First-principles data

Calculations on Hf5Cr3Zn4N4 in Cm, No. 8 with GGA-PBEsol (remark: doubtful: the cells may differ in a second way, such as a distortion that only some of them made, so their differences needn't come from the stated change) yield a formation enthalpy of -0.72 eV/atom.

Calculations on Zr4Rh4SbAs3 in P-43m with GGA-PBEsol yield a formation enthalpy of -1.02 eV/atom.

Calculations on LiInMn4Rh6 in I4/mmm with r²SCAN yield a formation enthalpy of -0.40 eV/atom.

Calculations on TaNbAgS4 in P3m1, No. 156 with MS-PBEl (remark: doubtful: it includes the strain energy of another functional's geometry) yield a formation enthalpy of -0.82 eV/atom.

With MS-B86bl, we obtain for ordered Nb3Se1.5S0.5 in Amm2, No. 38 (remark: doubtful: it includes the strain energy of another functional's geometry) a formation enthalpy of -0.61 eV/atom.

With LAK, we obtain for andalusite-type Al2GeO5 (remark: doubtful: it includes the strain energy of another functional's geometry) a formation enthalpy of -2.81 eV/atom.

With r2SCAN+rVV10, we obtain for a sheet of ScBi2SbTe6 in Pm (1 layer) (remark: doubtful: it includes the strain energy of another functional's geometry) a formation enthalpy of -0.46 eV/atom.

Calculations on ordered In0.75Ga0.25P in Pm-3m, No. 221 with HSE yield a formation enthalpy of 0.02 eV/atom.